Mg<sub>4</sub>Mo<sub>6</sub>O<sub>15</sub> (Fmm2) / r2SCAN, an upper bound / polar well depth: 131.7 meV/atom / barrier height ΔE for switching the polarization from +P to −P: 131.7 meV/atom
Li<sub>2</sub>Mg<sub>3</sub>HfW<sub>2</sub>O<sub>12</sub> (R3) / r2SCAN+U, an upper bound / polar well depth: 8.5 meV/atom / barrier height ΔE for switching the polarization from +P to −P: 33.3 meV/atom
SrCa<sub>3</sub>Hf<sub>4</sub>O<sub>12</sub> (R3) / r2SCAN, an upper bound / polar well depth: 8.7 meV/atom / barrier height ΔE for switching the polarization from +P to −P: 8.7 meV/atom